Simulation summary

* amorphous InGaZnO4 (a-InGaZnO4), Zn atom (bonded to 4 O; to 5 O without the defect; 3.50 Å from the defect) at an O vacancy holding one H (charge -1; as H on metal; the missing O was bonded to 1 In, 2 Ga and 1 Zn; nearest metals Zn at 1.8 Å, Ga at 2.2 Å, Ga at 2.4 Å, In at 2.5 Å and Ga at 2.9 Å): HSE06 on r2SCAN geometries (remark: such values missed their lab check; a learned potential made the glass; it may ionize in a larger cell; metals trap two of the electrons, and in HSE06 such forms are almost never as stable as charge +1; includes a lasting rearrangement of the glass) ⁶⁷Zn NMR quadrupolar coupling parameter C_Q 23.5 MHz